First-principles data

SrTiO3 in the amorphous state, reaction Ti-O + H2O → Ti-OH + H-O of one molecule with one Ti-O bond, at a representative 1.78 Å Ti–O bond, attacked Ti coordinated by 4 O, leaving O by 1 Ti and 3 Sr at 99°, 108° and 133° to the bond by rev-vdW-DF2 on r²SCAN+rVV10 geometries (remark: barely checked against measurements; a learned potential made the glass; other bonds change too; probably about 0.2 eV too low, to judge by coupled cluster on molecules; the search is unsure in glasses with a metal; includes the molecule's move from another atom, where it may react more easily; the attacked bond doesn't fully break) => barrier height from the molecule's lowest-energy configuration adjacent to the bond 1.21 eV
otherwise H-passivated Si(001)-2×1 surface, reaction Ge2H6(g) → GeH3* + GeH3* (dissociative adsorption; GeH3 goes to the Si atom and GeH3 to the Sb atom) at the two atoms of one dimer (bare Si and bare Sb), slab model with a 2.36 nm² lateral cell by HSE06-D3(BJ)//r²SCAN+rVV10 (remark: r2SCAN+rVV10 missed its lab check on barriers; a lower path may exist; other bonds change too; the surface rearranged as it relaxed) => Ea (relative to the path's starting point) 0.59 eV, ETS relative to separated reactants 0.07 eV, reverse activation barrier Ea(rev) 0.68 eV, ΔE‡_overall, largest rise from any state to a subsequent one 0.59 eV
clean Si(111) 2×2 surface with Si adatoms, reaction SiH2Cl2(g) → SiH2Cl* + Cl* (dissociative adsorption; SiH2Cl goes to the Si rest atom and Cl to the Si adatom) at an adatom and the nearest rest atom (bare Si and bare Si), slab model with a 1.54 nm² lateral cell by HSE06-D3(BJ)//r²SCAN+rVV10 (remark: r2SCAN+rVV10 missed its lab check on barriers) => activation barrier from the adsorbed state 0.26 eV, ETS relative to separated reactants -0.26 eV, reverse activation barrier Ea(rev) 2.14 eV, ΔE‡_overall, largest rise from any state to a subsequent one 0.26 eV
fluorine-passivated Ge(100)-2×1 surface with one fluorine atom on each dimer atom, etch step (*Ge)2(*GeF)GeF + HF(g) → (*Ge)(*GeF)GeF2 + *GeH (HF breaking the Ge-Ge back bond), simulation box with 1.28 nm² in-plane area by HSE06-D3(BJ)//r²SCAN+rVV10 with a ωB97M-V cluster correction (remark: r2SCAN+rVV10 missed its lab check on barriers) => energy barrier from the adsorbed reactants to the transition state 1.89 eV, TS energy relative to isolated reactants 1.39 eV, backward barrier 1.16 eV
amorphous Al2O3 with 7.2 OH per nm², etch step *Al + *OH + HF(g) + HF(g) → *Al-F + HF(g) + H2O(g) (HF turning OH into H2O, with a second HF as the proton's relay), 1.11 nm² cell by ωB97M-V//r²SCAN+rVV10 (remark: not checked against measurements; one patch of a glass that a learned potential made; other bonds change too; the surface is metastable, as it has a lower form) => intrinsic activation energy (relative to the adsorbed reactant) 0.42 eV
clean Mo(110), reaction [C4H9O3P]H* + MoOCl4 → [C4H9O3P]MoOCl3* + HCl at a full inhibitor layer of butylphosphonic acid (bound by BuPO3H2 → PC4H10O3* + ½ H2; 5.9 per nm²), less one molecule per cell,, 1.54 nm² of surface per supercell by rev-vdW-DF2//r²SCAN+rVV10 (remark: not checked against measurements; from a constrained structure, not a true saddle; its electronic state is in doubt; the adsorbed precursor is ionized, so this holds only at about one per cell; the reference layer relaxed to a lower form) => Ea from the adsorbed state 3.46 eV
methyl-terminated amorphous SiO2 with residual OH (2.8 Si-CH3 and 1.4 OH per nm²), a model of SiOCH, reaction O-H* + Si2Cl6 → O-Si(SiCl3)Cl2* + HCl, 1.45 nm² of surface per supercell by rev-vdW-DF2//r²SCAN+rVV10 (remark: r2SCAN+rVV10 missed its lab check on barriers; one patch of a glass that a learned potential made; the slab may have a lower form) => Ea from the adsorbed state 0.84 eV, ETS relative to the separated reactants 0.34 eV
bare silicon (001) wafer surface, 2×1 reconstructed, reaction SiH4(g) → SiH3* + H* (dissociative adsorption) at neighbouring atoms of two dimers in one row (bare Ge and bare Ge), slab model with a 2.36 nm² lateral cell by r²SCAN+rVV10 (remark: this method missed its lab check on barriers; a state with two lone dangling bonds may have a lower, spin-polarized form) => activation barrier from the adsorbed state 0.55 eV, ETS relative to separated reactants 0.18 eV, reverse activation barrier Ea(rev) 1.71 eV, ΔE‡_overall, largest rise from any state to a subsequent one 0.55 eV
clean Si0.75Ge0.25(001)-(2×1) surface, pseudomorphically strained to Si (−1.0% strain), reaction SiH4(g) → SiH3* + H* (dissociative adsorption; SiH3 goes to the Ge atom and H to the Si atom) at the two atoms of one dimer (bare Si and bare Ge), slab model with a 2.36 nm² lateral cell by HSE06-D3(BJ)//r²SCAN+rVV10 (remark: r2SCAN+rVV10 missed its lab check on barriers; one random arrangement of the alloy) => activation barrier from the adsorbed state 0.48 eV, ETS relative to separated reactants -0.09 eV, reverse activation barrier Ea(rev) 1.87 eV, ΔE‡_overall, largest rise from any state to a subsequent one 0.48 eV
Si32P4O74 supercell representing PSG with Si/P = 8, reaction P=O + HF → P(F)-OH of one molecule with one P=O bond, bond with min. ETS among those tested by r²SCAN+rVV10 (remark: barely checked against measurements; the glass is a bond-switching model; probably about 0.2 eV too low, to judge by coupled cluster on molecules) => barrier height from the molecule's lowest-energy configuration adjacent to the bond 0.63 eV
bare W(110), reaction C2H5O* → C2H4 + OH* at a full inhibitor layer of ethanol (bound by EtOH → C2H5O* + ½ H2; 6.7 per nm²), 1.48 nm² cell by RPBE//r²SCAN+rVV10 (remark: r2SCAN+rVV10 missed its lab check on layers' densities and losses) => activation energy (E_act) 1.19 eV, highest energy barrier from a minimum lying on the path itself 1.81 eV, reaction energy excluding product desorption 0.80 eV, ΔE_rxn to the separated products -0.11 eV, by-product desorption energy -0.91 eV
hydroxylated monoclinic ZrO2 (-111) surface with a bridging OH density of 4.5 nm⁻², reaction Zr(NMe2)4 → Zr(NMe2)3* + NMe2* (with further changes of bonds; Zr(NMe2)4 = tetrakis(dimethylamido)zirconium), 1.33 nm² of surface per supercell by r²SCAN+rVV10 (remark: this method missed its lab check on barriers; a lower path may exist; includes a rearrangement of the surface) => Ea from the adsorbed state 1.43 eV